First-principles data

| Formula | Symmetry | Method | Shear modulus [GPa] | Young's modulus E [GPa] | Poisson coefficient | ρ$_{calc}$ [g/cc] | B [GPa] | A$_{U}$ |
|---|---|---|---|---|---|---|---|---|
| Zr$_{3}$NiIr$_{2}$GaAl$_{2}$ | Amm2, No. 38 | r²SCAN | 68.2 | 180 | 0.32 | 9.25 | 168 | 1.6 |
| Sr$_{2}$MnNbO$_{6}$ (strontium manganese niobium oxide) | I4/m, No. 87 | r2SCAN+U | 79.7 | 204 | 0.28 | 5.57 | 156 | 0.18 |
| InGaO$_{2}$ (indium gallium oxide) | R$\bar{3}$m, No. 166 | r²SCAN | 83.0 | 211 | 0.27 | 7.12 | 155 | 0.97 |
| Ta$_{3}$Cr$_{2}$Ru intermetallic | P4/mmm, No. 123 | r²SCAN | 95.8 | 253 | 0.32 | 13.8 | 239 | 0.49 |